Computed values

reaction Cu(iPr-amd)* → Cu(CH3CH(CH2)NC(CH3)NCH(CH3)CH3)* + H* on Al-terminated θ-CuAl2(001) precovered with 21.9 Cu per nm², 1.83 nm² cell, iPr-amd: N,N'-diisopropylacetamidinate; rev-vdW-DF2 (remark: this method missed its lab check on clean surfaces' barriers; the surface itself rearranges; counts from the reactant's rearranged layer; the top may be too high, as its layer is in a higher form than the reactant's; the layer is metastable); ETS relative to the gas-phase reactant: -3.16 eV
C2H4* → CH2CH* + H* on the Si-terminated tetragonal MoSi2(112) surface; r2SCAN+rVV10//rev-vdW-DF2 (remark: the same calculation in rev-vdW-DF2 missed its lab check; the surface itself rearranges); activation barrier relative to the adsorbed reactant: 1.27 eV; ETS relative to the gas-phase reactant: -0.24 eV
pristine Ru(0001), HfI4 adsorbed on a full inhibitor layer of (dimethylamino)trimethylsilane (bound by SiMe3(NMe2) → SiC5H14N* + ½ H2; 1.9 per nm²), less one molecule per cell,, A = 1.57 nm², P = 10 Pa; transition-state theory on rev-vdW-DF2//r2SCAN+rVV10 (remark: not checked against measurements; with estimated vibrations); common logarithm of the fraction of sites occupied by the intact molecule at equilibrium at 250 °C, disregarding reactions: 0.0
TiF3⁻ formation through loss of neutral NH3 in DEA to gaseous TiF3(NH3); CCSD(T)//ωB97X-D3(BJ) (remark: not checked against measurements; spin-contaminated); 0 K thermochemical threshold energy: 0.08 eV
rhombohedral ZnInGaO4 (R3m), Sn incorporated on the Zn sublattice; HSE06 + a hydrogenic model with r2SCAN's band mass (remark: the host's gap may be too narrow); charge-state transition level (+1/+2) referenced to the VBM: 2.93 eV; charge-state transition level (+1/+2) under the CBM: 0.11 eV; charge-state transition level (0/+1) referenced to the VBM: 3.01 eV; charge-state transition level (0/+1) under the CBM: 0.03 eV
Cl on O's site in a stack of amorphous HfO2 and amorphous SiO2 between TiN(001) electrodes with 1.7 more O per nm², 2.4 Å from the electrode surface plane at interface 1 (a-HfO2), coordinated by 2 Hf + 1 Ti, 8.6×10¹³ cm⁻²; DFT-PBEsol (remark: one site in one model; includes a wider rearrangement of the stack; only its sign was checked against measurements); electron Schottky barrier shift (positive if the effective work function rises): -0.26 eV
V_O in a-In-Ga-Zn-O (In:Ga:Zn = 3:1:1), 168-atom cell, configuration 2; DFT-r2SCAN (remark: a learned potential made the glass; not checked against measurements); mean ΔE over all O sites (local relaxation only, reference: most stable form found), charge +2: 1.74 eV; σE over all O sites (q = +2, each only locally relaxed): 0.84 eV
gas-phase reaction [InCl2Br]2 → 2 InCl2Br; PBE0-D3(BJ); ΔH_298K of dissociation: 120.2 kJ mol⁻¹; reaction entropy change at 298 K, 1 bar: 183 J/(mol K)
orthorhombic antipolar HfO2 (space group No. 61, Pbca) containing beryllium on 3.12% of its cation sites and charge-balancing oxygen vacancies on 1.56% of its O sites, cell and ions relaxed to zero stress, single Hf31BeO63 SQS cell; DFT-PBEsol (remark: not checked against measurements); smallest of the three pseudocubic lattice parameters: 5.006 Å; intermediate-length cell edge in the pseudocubic setting: 5.033 Å; pseudocubic long-axis length: 5.213 Å
O2 adsorbed on the (110) facet of Mo5Si3 with Si as the terminating layer; optB88-vdW//rev-vdW-DF2 (remark: the same calculation in rev-vdW-DF2 missed its lab check on binding energies; some starts fell apart, so it may be short-lived); Gibbs free energy change on adsorption (harmonic) at 200 °C and 10 Pa: -1.65 eV; Gibbs free energy change on adsorption (harmonic) at 300 °C and 10 Pa: -1.41 eV; Gibbs free energy change on adsorption (harmonic) at 400 °C and 10 Pa: -1.16 eV
TiC with an amorphous structure, melt-quench model; LDA on PBEsol geometries (remark: some light atoms bonded to each other; not fully relaxed; a learned potential made the glass); density of states at the Fermi level: 0.44 states/(eV atom); energy above the Fm-3m crystal: 0.487 eV/atom
elementary step SiHF2* + * → SiF2* + H* on Rh(111); r2SCAN+rVV10//rev-vdW-DF2 (remark: not checked against measurements; the slab's lower magnetic state isn't used); ΔE_rxn (species adsorbed separately): -1.14 eV